At the rev-vdW-DF2 level, In at the Mo position in hexagonal ordered W$_{0.5}$Mo$_{0.5}$Te$_2$ (space group P$\bar{6}$m2, no. 187) (1 in 4) shows an a of 3.550 angstrom, a lattice parameter c of 14.54 angstrom, a ⟨d⟩ from the doped site to its 6 NNs of 2.959 angstrom and an atomic volume change ΔΩ/Ω$_0$ of 4.117 %.
At the GGA-PBE level, Ge substituting for Al (site 2 of 5) in Al2PAs (space group P-3m1) (1 in 24) shows an a of 3.697 angstrom, a lattice parameter c of 23.65 angstrom, a ⟨d⟩ from the doped site to its 8 NNs of 2.687 angstrom and an atomic volume change ΔΩ/Ω$_0$ of 0.626 %.
According to GGA-PBE, Mg at the Zn position in tetragonal ZnMn$_2$Se$_4$ (space group I4$_1$/amd, no. 141) (1 in 4) has an a of 7.597 angstrom, a lattice parameter c of 10.71 angstrom, a ⟨d⟩ from the doped site to its 4 NNs of 2.561 angstrom and an atomic volume change ΔΩ/Ω$_0$ of 1.340 %.
At the GGA-PBEsol level, Ga at the Zn position in B3 ZnO (1 in 16) shows an a of 4.568 angstrom, a ⟨d⟩ from the doped site to its 4 NNs of 1.884 angstrom and an atomic volume change ΔΩ/Ω$_0$ of 0.647 %.